First-principles data

formula; space group; case; theory; remark; result
tetragonal Tl₂TaSCl₅; I4mm; -; rMS-RPBEl; -; E_f -1.05 eV atom⁻¹
monoclinic MgCdZn₂TeSe₃; Pm; -; HSE; -; calculated direct gap Eg,dir 1.303 eV
monoclinic Pb₂CdSn₃S₆; C2/m; -; GGA-PBEsol; -; "lattice parameter along the a axis 17.73 Å; cell parameter along the b axis 4.088 Å; lattice constant c 8.168 Å; D_calc 6.209 g cm⁻³; mean nearest-neighbor separation 2.741 Å; β (conventional cell) 103.6 degrees"
trigonal MgP₂O₆; P-31m; -; GGA-PBEsol; -; E_f -2.38 eV atom⁻¹
tetragonal CsAuBr₂I; I4/mmm; -; GGA-PBEsol; -; E_f -0.97 eV atom⁻¹
tetragonal PbMoF₆; I4/m; -; OFR2; -; "density of electronic states g(E) within roughly 0.2 eV on either side of the Fermi level 0.867 states/eV per atom; spin polarization near the Fermi level 100 %; maximum spin magnetic moment on a single atom 1.698 Bohr magnetons"
monoclinic O₂BrF; Cc; at 3 GPa; SevenNet-l3i5+D3(BJ) (machine-learned potential); -; volume per atom 14.2 A^3/atom
triclinic C₂₆H₁₀F₂N₄S₂; P-1; at 2 GPa; r²SCAN+D3(BJ); doubtful: the cell isn't fully relaxed; harmonic average of the effective mass of holes over crystal directions 1.415 m_e
triclinic C₇H₇N₅O₂S; P-1; -; DFT-LDA; -; calculated direct gap Eg,dir 3.620 eV
Ba3Pd2Cd2; Immm; -; GGA-PBEsol; -; E_f -0.40 eV atom⁻¹
monoclinic C₄H₄N₆S₅; P2₁/c; -; rVV10; -; lowest zone-center optical phonon frequency (negative if imaginary) 37.73 1/cm
wurtzite GeC; P63mc; -; PET-MAD-S 1.6 (machine-learned potential); -; E_f 0.36 eV atom⁻¹